DFT results

We ran MS2 on monoclinic ordered CdSn$_{0.5}$Ge$_{0.5}$As$_2$ in C2 (remark: doubtful: it includes the strain energy of another functional's geometry) and found that its ΔH$_{mix}$ relative to CdSnAs$_2$ (I$\bar{4}$2d) and CdGeAs$_2$ (I$\bar{4}$2d) is 3.019 meV/atom.